Computed values

H2LiN (P-42_1m, tetragonal); PBE+D3(BJ); structural energy difference relative to the I-4 form: 15.88 meV atom⁻¹